First-principles data

Compound	Space group	Case	Theory	VRH shear modulus G [GPa]	E_VRH [GPa]	Second-order elastic constant C11 [GPa]	Second-order elastic constant C12 [GPa]	Second-order elastic constant C44 [GPa]
cubic Cs₂NaGaBr₆	Fm-3m	same cell size and shape as Cs₂NaInBr₆	PBEsol	7.83	19.58	25.42	6.88	6.99